DFT results

HSE06 gives GdLuO3 (Ibca) a computed E$_g$^dir of 5.11 eV and a bandgap calculated with spin–orbit coupling (SOC) of 5.00 eV.

r2SCANh predicts that Cu$_2$ZnPtO$_4$ (No. 65) has an atomic volume of 11 Å^3/atom.